Calculated properties

* subsurface boron occupying an interstitial position in Cu(100), B in its lowest-energy position at 2.15–4.3 Å depth, 1.7 atoms nm⁻²: rev-vdW-DF2 (remark: this method missed its lab check on pure metals) incorporation energy of B with μ_B = E(BH$_3$) − 3/2 E(H$_2$) (gas-phase molecules, negative when exothermic) 0.50 eV, energy relative to adsorbed B 0.60 eV
* B occupying an interstitial site under the N-terminated (10-11) surface of epsilon-TaN, 1.2 B atoms/nm², lowest-energy site within 2.15 Å below the surface: RPBE on rescaled rev-vdW-DF2 geometries (remark: the same calculation in rev-vdW-DF2 missed its lab check on pure metals; metastable, as a structure with a displaced host atom lies over 1 eV lower) incorporation energy of B with μ_B = E(BH$_3$) − 3/2 E(H$_2$) (gas-phase molecules, negative when exothermic) 1.60 eV, energy relative to adsorbed B 1.71 eV
* subsurface interstitial C under the Al/Ru-terminated RuAl(110) surface, 1.3 C atoms/nm², most stable site up to 2.15 Å deep: rev-vdW-DF2 (remark: this method missed its lab check on pure metals) absorption energy E$_{abs}$ (C from gaseous CH$_4$ minus 2 H$_2$, negative values exothermic) 1.80 eV, energy relative to adsorbed C 0.59 eV